Computed values

GGA-PBE gives TmIrPtSi2 (space group P4/nmm, #129) a rigidity modulus of 69 GPa and an elastic modulus (E) of 182 GPa.
r²SCAN gives EuAu2Al2 (space group P4/nmm) a rigidity modulus of 31 GPa and an elastic modulus (E) of 84 GPa.
r²SCAN gives delafossite copper(I) aluminate (space group R-3m, #166) a rigidity modulus of 89 GPa and an elastic modulus (E) of 230 GPa.
r²SCAN gives orthorhombic TiNiSi a rigidity modulus of 115 GPa and an elastic modulus (E) of 286 GPa.
r²SCAN gives Tl2CdGeTe4 (space group I-42m, #121) a rigidity modulus of 11 GPa and an elastic modulus (E) of 29 GPa.
r²SCAN gives LuCuSn (space group P63mc) a rigidity modulus of 61.2 GPa and an elastic modulus (E) of 149 GPa.
r²SCAN gives Rb2PbTa2O7 (space group I4/mmm, #139) a rigidity modulus of 51.1 GPa and an elastic modulus (E) of 130 GPa.
r2SCAN+rVV10 gives TlAsS2 (space group P1, #1) (no spin) a rigidity modulus of 9 GPa and an elastic modulus (E) of 24 GPa.